TiMoC (P3m1)
functional: SevenNet-0 (machine-learned potential)
ΔE_f: -0.55 eV/atom

GeSb2S4 (No. 160), Li substituting for Ge, site fraction 1/4
functional: rev-vdW-DF2
ΔE_sub: -1.31 eV

Sb2SeTe2 (No. 160), neutral Te-site vacancy (3-fold site), cell size N_atoms = 35
functional: PBE+D3(BJ)
average outward displacement of the defect's nearest neighbors: -0.151 angstrom
largest displacement of a host atom: 0.185 angstrom

Si2CGe (P-4m2), neutral F interstitial, 32-atom cell
functional: DFT-PBEsol
largest displacement of a host atom: 0.087 angstrom

MnP-type zirconium monotelluride (No. 62), (010)-oriented surface, 7.6 Å thin film
functional: DFT-PBE
density of electronic states g(E) within roughly 0.2 eV on either side of the Fermi level: 0.643 states/eV per atom

CdI2-type GeI2 (P-3m1), Mg substituting for Ge, 1 in 9
functional: rev-vdW-DF2
a-axis length: 4.237 angstrom
cell parameter along the c axis: 6.919 angstrom
⟨d⟩ from the doped site to its 6 NNs: 2.941 angstrom
volume change per atom: -0.367 %

ordered Sn0.5Si0.5O2 (No. 5)
functional: HSE06@PBE
calculated bandgap energy: 4.41 eV

C (Fd-3m), (110) surface, 6.3 Å film, hydrogen-capped
functional: HSE06@PBE
conduction band minimum below the vacuum level: 0.87 eV

4H-germanium, neutral interstitial H, vs. pure elements, 32 atoms/cell
functional: DFT-PBEsol
remark: doubtful: it includes the strain energy of another functional's geometry
E_form: 0.96 eV

ordered Sn0.5Ge0.25Si0.25O2 (No. 35), (100)-oriented surface, 9.6 Å thin film
functional: DFT-PBEsol
average nearest-neighbor distance ⟨d_NN⟩: 1.854 angstrom
vertical distance between the film's topmost and bottommost nuclei: 8.864 angstrom
minimum interatomic distance: 1.688 angstrom

MgZnSn4O10 (Amm2), N substituting for O (next to 3 Sn and 1 Zn), 10% N
functional: WC
net spin magnetic moment per cell: 1 μB
highest spin moment of any atom: 0.649 μB

L12 Pd3Sn, (111)-oriented surface, 13.8 Å thin film
functional: DFT-r2SCAN
surface energy: 1.29 J m-2

face-centered cubic cobalt, substitutional Cu, site fraction 1/27
functional: SevenNet-l3i5 (machine-learned potential)
ΔE_sub: 0.38 eV

ordered W0.5Mo0.5S0.5Te1.5 (No. 8), isolated sheet, 1-layer
functional: PBE+D3(BJ)
calculated bandgap energy: 1.10 eV

ordered Sc0.5Al0.5N (No. 156), Mg substituting for Sc, site fraction 1/9
functional: DFT-PBE
remark: doubtful
net spin magnetic moment per cell: 0.941 μB

SnGeO4 (Pmn21), (100) surface, 4.6 Å film
functional: HSE06@PBE
calculated bandgap energy: 1.49 eV